Computed values

monoclinic MgNa2SnSe4 (C2/m, monoclinic)
functional: PBE
⟨d⟩ from the Na site to its 6 NNs: 3.042 Å

AuNaTe4 (P2/c)
functional: PBEsol
⟨d⟩ from the Na site to its 6 NNs: 3.241 Å

monoclinic Li5NaCl6 (C2/m, monoclinic)
functional: LDA
⟨d⟩ from the Na site to its 6 NNs: 2.632 Å